amorphous InGaZnO4 (cooled at 3 K/ps), O atom (of a hydroxyl; neighbours In at 2.12 Å (which has 6 O), In at 2.14 Å (6 O); H at 0.980 Å; 0.98 Å from the defect) at interstitial H (charge +1; as a hydroxyl; nearest metals Ga at 2.5 Å, Ga at 2.5 Å, In at 2.7 Å, In at 2.7 Å and In at 3.0 Å), 1 eV broadening, energy scale calibrated to ZnO's measured peak; LAK with a full core hole on r²SCAN geometries (remark: such values missed their lab check; a learned potential made the glass); O K-edge absorption threshold (taken at a cross-section of 0.25 Mb): 533.71 eV; center of gravity of the O K-edge absorption from 528 to 548 eV: 539.41 eV; oxygen K-edge absorption peak energy (1st of 2 peaks): 535.5 eV; energy position of oxygen K-edge XANES peak 2 of 2: 538.4 eV